First-principles data

B3LYP-D4/C-PCM predicts that the second intermediate in the aqueous oxidation of the Ge-Si bond of Ge(OH)3-SiH3 (a cluster model of SiGe) by H2O2 with F⁻ (3 further explicit waters, etchant at 1 mol/L, its parts already together, multistep oxidation; at this point: with the bond broken and nothing in its place) has a Ge(central)–Si(leaving) bond length of 3.898 Å.